Q: What does r2SCAN give for tetragonal SrCaTi2O6 (strontium calcium titanium oxide) [#123] (1/1 SL) (remark: doubtful: two programs disagree under PBEsol)?
A: The extinction coefficient at 193 nm is 0.852.